[r2SCAN ΔSCF on r2SCAN+rVV10 geometries] bare GaAs(110), F atom (bonded to Ga of the surface; one of 2 alike) of reacted SF6 (split into F3S (with no bond to the surface) and 3 × F (on Ga)), coverage 0.74 per nm² (remark: not checked against measurements; other products may be lower): F 1s core-electron binding energy shift (ΔCEBE) relative to F bound to S in an isolated SF6 molecule = -5.42 eV, ΔBE_initial(F 1s) vs. F bonded to S in SF6(g) = -2.24 eV, F 1s core-level shift minus its initial-state part, relative to F bonded to S in gas-phase SF6 = -3.18 eV
[PBEsol ΔSCF on r2SCAN+rVV10 geometries] bare β-Si3N4(0001), F atom (in C5HF6O2; bonded to C; one of 6 alike) of reacted hexafluoroacetylacetone (enol) (split into C5HF6O2 (on N and Si) and H (on N)), coverage 0.67 per nm² (remark: not checked against measurements; the surface is metastable, as it has a lower form; other products may be lower): F 1s chemical shift relative to F bonded to C in gas-phase Hhfac, mean over 6 alike atoms = -1.38 eV
[PBEsol ΔSCF on r2SCAN+rVV10 geometries] bare anatase TiO2(101), F atom (bonded to 2 Ti of the surface) of reacted NF3 (split into NO (with O from the slab, with no bond to the surface) and 3 × F (on Ti)), coverage 0.86 per nm² (remark: not checked against measurements; other products may be lower): F 1s core-electron binding energy shift (ΔCEBE) relative to F bound to N in an isolated NF3 molecule = -4.33 eV
[PBEsol ΔSCF on r2SCAN+rVV10 geometries] bare wurtzite ZnO(10-10), F atom (bonded to 2 Zn of the surface) of reacted ClF3 (split into ClF2 (on O and Zn) and F (on Zn)), coverage 0.75 per nm² (remark: not checked against measurements; other products may be lower): F 1s binding energy shift with respect to the mean F bonded to Cl in the free ClF3 molecule (3 atoms) = -4.30 eV
[r2SCAN ΔSCF] 4H-SiC (P63mc), As on Si's site next to F on C's site, 4H polytype, charge +2, on the C site with 4 Si at 1.89 Å and the Si site with 4 C at 1.89 to 1.90 Å, atom: F with 2 Si at 1.83 to 1.84 Å, part of the defect (remark: such values missed their lab check, which had only other elements): F 1s binding energy minus that of fluorine substituting for carbon in charge state +1 = 0.35 eV, F 1s initial-state CLS vs. F_C (q = +1) = 0.47 eV, final-state screening term in ΔE_B(F 1s) relative to F_C(q = +1) = -0.12 eV
[HSE06 ΔSCF on r2SCAN+rVV10 geometries] pristine Si0.5Ge0.5(100) with buckled dimers in a p(2×2) arrangement, F atom (bonded to Si of the surface) of reacted BF3 (split into BF2 (on Ge) and F (on Si)), coverage 0.82 per nm² (remark: not checked against measurements; one random arrangement of the alloy; other products may be lower): F 1s core-electron binding energy shift (ΔCEBE) relative to F bound to B in an isolated BF3 molecule = -4.60 eV
[HSE06 ΔSCF on r2SCAN+rVV10 geometries] Si(110):H with a single H on every topmost Si atom, F atom (in C5H3F6O2; bonded to C; one of 6 alike) of reacted hexafluoroacetylacetone (enol) (turned into C5H3F6O2 (with H from the slab, on Si)), coverage 0.80 per nm² (remark: not checked against measurements; other products may be lower): F 1s chemical shift relative to F bonded to C in gas-phase Hhfac, mean over 6 alike atoms = -1.51 eV
[HSE06 ΔSCF on r2SCAN geometries] cubic CaF2, O-for-F substitution neighboring the F self-interstitial, charge 0, atom: F with 1 O at 1.48 Å and 3 Ca at 2.46 to 2.47 Å, part of the defect (remark: such values missed their lab check, which had only other elements; the ground state's spin is unsure): F 1s core-level binding energy shift from the defect-free crystal = 2.59 eV
[HSE06 ΔSCF on r2SCAN geometries] ZrHfO4 (Pc), F-for-O substitution neighboring a Ti-for-Hf substitution, polar orthorhombic phase, Hf and Zr in alternate (001) planes, charge +1, on the O site with 2 Hf at 2.04 to 2.13 Å and 1 Zr at 2.17 Å, atom: F with 1 Hf at 2.11 Å, 1 Zr at 2.27 Å, 1 Ti at 2.34 Å and 5 O at 2.45 to 2.71 Å, part of the defect (remark: such values missed their lab check, which had only other elements): F 1s binding energy minus that of fluorine substituting for oxygen in charge state +1 = -0.35 eV
[r2SCAN ΔSCF on r2SCAN+rVV10 geometries] bare hexagonal La2O3(0001) surface, F atom (bonded to 3 La of the surface; F-surface La 2.46 to 2.59 Å) of reacted XeF2 (split into Xe (on La) and 2 × F (on La)), coverage 0.83 per nm² (remark: not checked against measurements; other products may be lower; a little less sure, as it converged slowly): F 1s core-electron binding energy shift (ΔCEBE) relative to F bound to Xe in an isolated XeF2 molecule = -2.28 eV, F 1s core-level shift minus its initial-state part, relative to F bonded to Xe in gas-phase XeF2 = -1.06 eV
[RPBE ΔSCF on r2SCAN+rVV10 geometries] bare Co(0001) surface, F atom (bonded to Hf; one of 2 alike) of intact adsorbed HfF4, coverage 1.19 per nm² (remark: not checked against measurements): ΔBE(F 1s) vs. F bonded to Hf in HfF4(g) (adsorbate-free surface work function Φ added) = -3.11 eV
[r2SCAN ΔSCF on r2SCAN+rVV10 geometries] bare TiN(100), F atom (bonded to Ti of the surface) of reacted hexafluoroacetylacetone (enol) (split into C5H2F5O2 (on Ti) and F (on Ti)), coverage 0.86 per nm² (remark: not checked against measurements; other products may be lower): core-level F 1s binding-energy shift (relative to F bonded to C in gaseous Hhfac, a mean over 3 such atoms, after adding the adsorbate-free surface's work function) = -7.90 eV, initial-state part of the F 1s shift (relative to F bonded to C in gaseous Hhfac, a mean over 3 such atoms, after adding the adsorbate-free surface's work function) = -4.37 eV, final-state (screening) part of the F 1s shift (relative to F bonded to C in gaseous Hhfac, a mean over 3 such atoms, after adding the adsorbate-free surface's work function) = -3.53 eV
[r2SCAN ΔSCF] hafnon (HfSiO4), F-for-O substitution neighboring a P-for-Si substitution, charge 0, atom: F with 2 Hf at 2.06 to 2.20 Å and 2 O at 2.38 to 2.46 Å, part of the defect (remark: such values missed their lab check, which had only other elements): F 1s binding energy minus that of fluorine substituting for oxygen in charge state +1 = -3.25 eV, F 1s initial-state CLS vs. F_O (q = +1) = -2.89 eV, final-state screening term in ΔE_B(F 1s) relative to F_O(q = +1) = -0.36 eV
[HSE06 ΔSCF on r2SCAN+rVV10 geometries] amine-functionalized monoclinic HfO2(001) bearing 3.8 bridging NH2 and 3.8 bridging OH groups per square nanometer, F atom (bonded to Mo, and to Hf of the surface; one of 2 alike) of intact adsorbed MoF6, coverage 0.95 per nm² (remark: not checked against measurements; the surface is metastable, as it has a lower form; at best metastable, as a reacted form is lower): F 1s core-electron binding energy shift (ΔCEBE) relative to F bound to Mo in an isolated MoF6 molecule = -3.90 eV
[r2SCAN ΔSCF on r2SCAN+rVV10 geometries] bare Al(111), F atom (in F5W; bonded to W, and to Al of the surface; one of 3 alike) of the adsorbed product of the step WF6 → WF5* + F*, coverage 0.91 per nm² (remark: not checked against measurements; the product may have lower forms): ΔBE(F 1s) vs. F bonded to W in WF6(g) (adsorbate-free surface work function Φ added) = -3.89 eV, F 1s BE shift, initial-state part (adsorbate-free surface WF added, reference: F bonded to W in gas-phase WF6) = -1.31 eV, F 1s BE shift due to final-state effects, referenced to F bound to W in WF6 vapor (WF of the adsorbate-free surface added to the BE) = -2.58 eV
[PBEsol ΔSCF on r2SCAN geometries] baddeleyite (ZrO2), Nb-for-Zr substitution neighboring interstitial F, charge 0, atom: F with 4 Zr at 2.15 to 2.74 Å and 7 O at 2.30 to 2.73 Å, part of the defect (remark: such values missed their lab check, which had only other elements): F 1s binding energy minus that of fluorine substituting for oxygen in charge state +1 = -1.86 eV
[r2SCAN ΔSCF on r2SCAN+rVV10 geometries] bare Ge(100) slab with p(2×2) dimer buckling, F atom (bonded to W, and to Ge of the surface) of intact adsorbed WF6, coverage 0.78 per nm² (remark: not checked against measurements; partly dissociated, with a bond stretched by over 18%): F 1s core-electron binding energy shift (ΔCEBE) relative to F bound to W in an isolated WF6 molecule = -3.95 eV, ΔBE_initial(F 1s) vs. F bonded to W in WF6(g) = -1.58 eV, F 1s core-level shift minus its initial-state part, relative to F bonded to W in gas-phase WF6 = -2.37 eV
[PBEsol ΔSCF on r2SCAN+rVV10 geometries] amorphous SiO2 with 4.1 OH groups/nm², F atom (in a molecule with no bond to the surface; bonded to C; one of 6 alike) of intact adsorbed hexafluoroacetylacetone (enol), coverage 0.69 per nm² (remark: not checked against measurements; one small patch, and a learned potential made the glass; the surface is metastable, as it has a lower form): F 1s chemical shift relative to F bonded to C in gas-phase Hhfac, mean over 6 alike atoms = -0.56 eV
[PBEsol ΔSCF on r2SCAN+rVV10 geometries] bare GaN(10-10), F atom (bonded to C; F-C 1.36 Å; one of 2 alike) of intact adsorbed hexafluorobutadiene, coverage 1.01 per nm² (remark: not checked against measurements): F 1s binding energy shift with respect to the F–C (1.35 Å) F of the free C4F6 molecule = -2.92 eV
[r2SCAN ΔSCF on r2SCAN+rVV10 geometries] clean MgO(100), F atom (in C4F5; bonded to C; F-C 1.31 Å; one of 2 alike) of reacted hexafluorobutadiene (split into C4F5 (on Mg and O) and F (on Mg)), coverage 0.71 per nm² (remark: not checked against measurements; other products may be lower): F 1s binding energy shift with respect to the F–C (1.31 Å) F of the free C4F6 molecule = -1.59 eV, initial-state part of the F 1s shift (relative to F bonded to C in gaseous C4F6, F-C 1.31 Å) = -0.88 eV, final-state (screening) part of the F 1s shift (relative to F bonded to C in gaseous C4F6, F-C 1.31 Å) = -0.71 eV
[PBEsol ΔSCF on r2SCAN+rVV10 geometries] clean C54 TiSi2(001) surface, F atom (bonded to Si) of intact adsorbed SiF2, coverage 0.64 per nm² (remark: not checked against measurements; the thin slab distorts; the surface is metastable, as it has a lower form; a bond of the surface opens): ΔBE(F 1s) vs. F bonded to Si in SiF2(g) (adsorbate-free surface work function Φ added) = -3.42 eV
[RPBE ΔSCF on r2SCAN+rVV10 geometries] Ru(0001) with a quarter monolayer of atomic oxygen adsorbed at hcp hollows in a (2×2) arrangement, F atom (bonded to C) of intact adsorbed CH2F2, coverage 0.99 per nm² (remark: not checked against measurements): ΔBE(F 1s) vs. F bonded to C in CH2F2(g) (adsorbate-free surface work function Φ added) = -1.04 eV
[PBEsol ΔSCF on r2SCAN geometries] α-Al2O3 (R-3c), Ca on Al's site next to F on O's site, charge -2, atom: F with 2 Al at 1.79 to 2.02 Å, 1 Ca at 2.18 Å and 4 O at 2.19 to 2.33 Å, part of the defect (remark: such values missed their lab check, which had only other elements): F 1s binding energy minus that of fluorine substituting for oxygen in charge state +1 = -4.09 eV
[r2SCAN ΔSCF on r2SCAN+rVV10 geometries] pristine bixbyite-type Y2O3(111), F atom (in F5Mo; bonded to Mo, and to Y of the surface) of reacted MoF6 (split into F5Mo (on O and Y) and F (on Y)), coverage 0.52 per nm² (remark: not checked against measurements; other products may be lower; less sure, as electrons probably drifted into a level that the hole pulls down): F 1s core-electron binding energy shift (ΔCEBE) relative to F bound to Mo in an isolated MoF6 molecule = -2.80 eV, F 1s core-level shift minus its initial-state part, relative to F bonded to Mo in gas-phase MoF6 = -1.10 eV